Within hybrid DFT (HSE06), a neutral Ca interstitial in CaLa9Y2 (P4/mmm) (24-atom cell, from the pure elements) (remark: doubtful: it includes the strain energy of another functional's geometry) is found to have a ΔEf of 1.11 eV.
Within SOGGA, neutral tin on the selenium site (next to 1 Ca and 5 Sn) in orthorhombic CaSn3Se4 (Cmmm) (32-atom cell, from the pure elements) is found to have a ΔEf of 2.14 eV.
A neutral vacant tellurium site (site 1 of 3) in a sheet of ordered Sb2Se1.5Te1.5 (20-atom cell, from the pure elements) was studied in DFT (r2SCAN), where its ΔEf equals 1.40 eV.
Within hybrid DFT (HSE06), a neutral O vacancy in MgCdO2 (I-42d) (32-atom cell, from the pure elements) is found to have a ΔEf of 3.74 eV.
A neutral Pb vacancy (site 2 of 3) in Pb3CdSn3Te7 (P1) (28-atom cell, from the pure elements) was studied in PET-OMAD-S (machine-learned potential), where its ΔEf equals 1.09 eV.
Within r2SCAN+SOC, a neutral Rh-on-Ir antisite in Mo2IrRh5 (Amm2) (32-atom cell, from the pure elements) (remark: doubtful: it includes the strain energy of another functional's geometry) is found to have a ΔEf of 0.18 eV.
A neutral vacant scandium site in tetragonal Y2ScCu3 (P4/mmm) (24-atom cell, from the pure elements) was studied in r2SCAN+rVV10, where its ΔEf equals 2.78 eV.
Within hybrid DFT (HSE06), a neutral native zirconium interstitial in tetragonal ZrTaV2Ge2 (P4mm) (24-atom cell, from the pure elements) (remark: doubtful: it includes the strain energy of another functional's geometry) is found to have a ΔEf of 8.44 eV.
Neutral palladium on the copper site (next to 6 Cu and 8 Pd) in orthorhombic Pd6Cu5Ge (Immm) (24-atom cell, from the pure elements) was studied in PET-OMat-S (machine-learned potential), where its ΔEf equals 0.33 eV.
Within r2SCAN+D3(BJ)-ATM, a neutral vacant indium site (next to 4 As) in monoclinic ordered InAs0.8Sb0.2 (Cm) (30-atom cell, from the pure elements) (remark: doubtful) is found to have a ΔEf of 3.75 eV.
Neutral copper on the ruthenium site in tetragonal RuCu3Zn4 (P4/mmm) (32-atom cell, from the pure elements) was studied in DFT (r2SCAN), where its ΔEf equals 0.13 eV.
A neutral vacant vanadium site (next to 2 Ni and 6 V) in cubic V7Ni (Im-3m) (32-atom cell, Ni-rich) was studied in DFT-PBEsol, where its ΔEf equals 2.78 eV.
A neutral vacant sulfur site (site 1 of 5) in monoclinic ordered Hf0.75Zr0.25S1.25Te0.75 (Pm) (24-atom cell, from the pure elements) was studied in vdW-DF2 (remark: doubtful: it includes the strain energy of another functional's geometry), where its ΔEf equals 4.22 eV.
Within DFT (r2SCAN), neutral selenium on the sulfur site (site 1 of 2) in orthorhombic ordered Cd0.5Zn0.5S0.75Se0.25 (Amm2) (32-atom cell, from the pure elements) is found to have a ΔEf of 0.23 eV.
A neutral vacant ruthenium site in tetragonal Hf2RuZn (P4/mmm) (32-atom cell, from the pure elements) was studied in GAM, where its ΔEf equals 3.56 eV.
A neutral vacant cobalt site (next to 10 Co and 2 Ir) in cubic IrCo7 (Fm-3m) (32-atom cell, Ir-rich) was studied in MACE-MPA-0 (machine-learned potential), where its ΔEf equals 1.81 eV.
Within r2SCAN+D3(BJ)-ATM, a neutral vacant zirconium site in a sheet of ordered Zr0.5Ti0.5I2 (36-atom cell, from the pure elements) (remark: doubtful: it includes the strain energy of another functional's geometry) is found to have a ΔEf of 0.32 eV.
Within MACE-MPA-0 (machine-learned potential), neutral cobalt on the silicon site (next to 5 Co, 2 Fe and 6 Si) in rhombohedral FeCo3Si4 (R3) (32-atom cell, from the pure elements) is found to have a ΔEf of 1.78 eV.
Neutral gallium on the arsenic site (site 6 of 6) in rhombohedral Ga7PAs6 (R3m) (42-atom cell, from the pure elements) was studied in DFT (LDA) (remark: doubtful: it includes the strain energy of another functional's geometry), where its ΔEf equals 1.94 eV.
Within DFT (LDA), a neutral vacant selenium site (site 1 of 2) in monoclinic Ga2SSe2 (Cc) (30-atom cell, from the pure elements) (remark: doubtful: it includes the strain energy of another functional's geometry) is found to have a ΔEf of 2.76 eV.
Within TM, a neutral Te vacancy in Ga4TeSe3 (Pmn21) (32-atom cell, from the pure elements) (remark: doubtful: it includes the strain energy of another functional's geometry) is found to have a ΔEf of 2.68 eV.
Within PET-OMat-S (machine-learned potential), neutral indium on the nickel site (next to 8 Ni and 4 V) in tetragonal VNi6In (P4/mmm) (32-atom cell, from the pure elements) is found to have a ΔEf of 1.33 eV.
Within PET-OMat-S (machine-learned potential), a neutral vacant indium site (5-fold site) in a sheet of In2SSeTe (35-atom cell, from the pure elements) (remark: doubtful: the cells may differ in a second way, such as a distortion that only some of them made, so their differences needn't come from the stated change) is found to have a ΔEf of 1.17 eV.
A neutral W-on-Mn antisite (site 4 of 4) in W3MoMn8 (P3m1) (36-atom cell, from the pure elements) was studied in DFT-PBEsol, where its ΔEf equals 1.24 eV.